DFT results

In3PAs2 in Imm2 by PET-OMat-S (machine-learned potential) -> bulk modulus B 51 GPa
antifluorite Mg2Ge in Fm-3m, #225 by DFT-LDA -> bulk modulus B 56 GPa [measured: bulk modulus = 54.6 GPa (Voigt average from measured stiffnesses)]